ordered Ge₀.₂₅Si₀.₇₅C (space group Pmn2₁, no. 31), B_C by r2SCAN+rVV10, against HSE06's band edges => deepest defect transition level, from the nearer of the VBM and CBM 0.30 eV, depth of the impurity acceptor level above the top of the valence band 0.30 eV
ScI₂Cl (space group C2/m, no. 12), Mg_Sc by r2SCAN+rVV10, against HSE06's band edges => deepest defect transition level, from the nearer of the VBM and CBM 0.74 eV, EA − EV 0.74 eV
Al₂InZnAsSe₄ (space group P1, no. 1), N_Se by r2SCAN+rVV10, against HSE06's band edges => deepest defect transition level, from the nearer of the VBM and CBM 0.49 eV, N acceptor binding energy measured from the VBM 0.49 eV
magnesium cadmium telluride (Mg₂CdTe₃) (space group Cc, no. 9), Li_Mg by r2SCAN+rVV10, against HSE06's band edges => deepest defect transition level, from the nearer of the VBM and CBM 0.51 eV, EA − EV 0.51 eV
mercury thallium iodide (Hg₂TlI) (space group Cmcm, no. 63), Hᵢ by r2SCAN+rVV10, against HSE06's band edges => deepest defect transition level, from the nearer of the VBM and CBM 0.11 eV, donor ionization energy ΔED from the conduction band edge 0.11 eV, E_f(H_i⁺, EF = E_VBM) 1.72 eV
KCuZnTiSe3S (space group Ama2), P on S's site by r2SCAN, against HSE06's band edges => deepest defect transition level, from the nearer of the VBM and CBM 0.68 eV, EA − EV 0.68 eV, classical capture barrier 0.79 eV, acceptor PL peak energy 1.27 eV
TiGeO₃ (space group R-3, no. 148), N_O by r2SCAN+rVV10, against HSE06's band edges => deepest defect transition level, from the nearer of the VBM and CBM 0.26 eV, EA − EV 0.26 eV, classical capture barrier 0.32 eV, acceptor PL peak energy 0.95 eV
Ag₂GeTeS₂ (space group Imm2, no. 44), P_S by r2SCAN+rVV10, against HSE06's band edges => deepest defect transition level, from the nearer of the VBM and CBM 0.40 eV, donor ionization energy ΔED from the conduction band edge 0.87 eV, EA − EV 0.58 eV, classical capture barrier 0.50 eV, acceptor PL peak energy 0.47 eV
cadmium zinc tin arsenide (CdZnSn₂As₄) (space group I-4, no. 82), Hᵢ by a hydrogen-like model (on r2SCAN+rVV10's band mass) (remark: a hydrogen-like estimate) => deepest defect transition level, from the nearer of the VBM and CBM 0.00 eV, donor ionization energy ΔED from the conduction band edge 0.00 eV
Ta2O5 (space group Pmmn), Zr on Ta's site by r2SCAN, against HSE06's band edges => deepest defect transition level, from the nearer of the VBM and CBM 0.67 eV, EA − EV 0.67 eV
ordered Cd₀.₂Zn₀.₈Te (space group P3m1, no. 156), Li_Zn by r2SCAN+rVV10, against HSE06's band edges => deepest defect transition level, from the nearer of the VBM and CBM 0.19 eV, donor ionization energy ΔED from the conduction band edge 1.82 eV, EA − EV 0.19 eV
GeAs2Te4 (space group R-3m), interstitial H by r2SCAN+rVV10, against HSE06's band edges => deepest defect transition level, from the nearer of the VBM and CBM 0.10 eV, donor ionization energy ΔED from the conduction band edge 0.10 eV, EA − EV 0.34 eV, E_f(H_i⁺, EF = E_VBM) 1.42 eV